Simulation summary

Crystal & System & Functional & Remark & per-cell infrared absorption intensity for light polarized normal to the surface [km/mol] \\
\hline
α-cristobalite SiO$_{2}$(101) slab bearing 4.9 single silanols (≡Si-OH) per square nanometer of surface & band of the bend of OH bonded to La (one mode per cell) at the reacting site after the step La-O-H* + HfCl4 → La-O-HfCl3* + HCl (earlier: LaCp3 binds at O-H and loses Cp as CpH, then H2O replaces the grafted group's Cp with OH, releasing CpH (twice)), 1.6 nm² cell & rev-vdW-DF2 & not checked against measurements; the product may have lower forms; less sure, as it couples to atoms that were held & 0.0 \\